DFT results

Si(100)-(2×1):H with one H per dimer atom, reaction Si-H* + Ge2H6 → Si-GeH2(GeH3)* + H2, 1.18 nm² cell
functional: rev-vdW-DF2//r2SCAN+rVV10
remark: not checked against measurements
reaction energy (from the separated reactants to the separated products, with the product in its lowest form found): -0.49 eV